formula & system & theory & remark & log10 of the forward rate per site in s⁻¹ at 250 °C, ignoring the reverse reaction \\
\hline
clean (110) facet of W & reaction Mo(CO)6 → Mo(CO)5* + CO* at a full inhibitor layer of CF3COOH (bound by CF3COOH → C2OF3* + O* + ½ H2; 3.4 per nm²), at a gas pressure of 10 Pa, in a 1.48 nm² simulation cell & transition-state theory on r2SCAN+rVV10 & not checked against measurements; a higher saddle may lie on the way; the inhibitors move aside, over an unknown barrier; with estimated vibrations & 4.1 \\